{"compound": "Ga2Al2N3P", "space_group": "Pm", "method": "PET-OMat-S (machine-learned potential)", "remark": "without LO-TO splitting", "maximum zone-center phonon frequency (no LO-TO splitting) [cm-1]": 718}
{"compound": "intermetallic Mo₂Ga", "space_group": "P6₃/mmc, No. 194", "method": "PBE", "c-axis resistivity scaling figure of merit (ρ_0λ) [10⁻¹⁶ Ω m²]": 14.23}
{"compound": "SSe₂TeZr₂", "space_group": "P3m1, No. 156", "method": "r²SCAN", "remark": "doubtful: the gap is so narrow that the bands may be crossed or inverted", "calculated E_g^dir [eV]": 0.455}
{"compound": "hafnium titanium niobium nitride (HfTiNbN₃)", "space_group": "P3m1, No. 156", "method": "LDA", "D(E) averaged from about 0.2 eV below to about 0.2 eV above E_F [states/eV per atom]": 0.374}
{"compound": "fluorite-type CoSi2", "space_group": "Fm-3m", "system": "at 2 GPa", "method": "PBEsol", "D(E) averaged from about 0.2 eV below to about 0.2 eV above E_F [states/eV per atom]": 0.339, "average Fermi velocity [10⁵ m/s]": 7.513}
{"compound": "SrCaTa2O6", "space_group": "I-42m", "method": "r²SCAN", "average volume per atom [Å^3/atom]": 12.7}
{"compound": "Li2Br3", "space_group": "R-3c", "method": "WC", "average volume per atom [Å^3/atom]": 22.8}
{"compound": "CGe₃Si₆Sn₂", "space_group": "Cm, No. 8", "method": "r²SCAN", "unit-cell parameter a [angstrom]": 17.00, "lattice constant b [angstrom]": 3.897, "c-axis length [angstrom]": 7.822, "calculated density [g/cm³]": 4.184, "average distance from each atom to its closest neighbor [angstrom]": 2.284, "conventional-cell β [deg]": 103.1}